First-principles data

At the r2SCAN level, La3ScMg4 (P4/mmm) shows a ρλ along the worst axis of 55.8 ×10⁻¹⁶ Ω m² and a current spin polarization of -20 %. According to r2SCAN+rVV10, C3H5N3S (P21/c) has an energy above the convex hull of 193 meV per atom, an E_coh of 4.40 eV/atom and a density of 1.47 g cm⁻³.